DFT (PBEsol) predicts that Ag3GdB (No. 221) has a V/N of 18 Å3/atom.